Formula, Method, d_min (film–substrate) [Å], Interfacial dipole [eV]
rhombohedral Ga3PO7 (11-20) with a tetragonal PdHg (111) overlayer, r²SCAN+rVV10, 2.21, -1.03
tetragonal LaOF (101) with a WC-type ZrTe (10-11) overlayer, r²SCAN+rVV10, 2.03, 0.98
cubic SrMnO3 (111) with a hexagonal Re (10-10) overlayer, r²SCAN+rVV10, 2.00, 0.79
P42/mnm MoO2(100) on Fm-3m K2Se(111), r²SCAN+rVV10, 2.72, 2.84
X1-La2SiO5 (100) with a C40 NbGe2 (10-10) overlayer, r²SCAN+rVV10, 2.07, 1.85
orthorhombic GeSe (100) with a hexagonal Ru7B3 (10-10) overlayer, r²SCAN+rVV10, 2.37, 0.72
PbFCl-type BaHCl (001) with a hexagonal Ti2AlC (0001) overlayer, r²SCAN+rVV10, 2.45, 2.28
loellingite FeAs2 (101) with a cubic CoSi (100) overlayer, r²SCAN+rVV10, 2.27, -0.33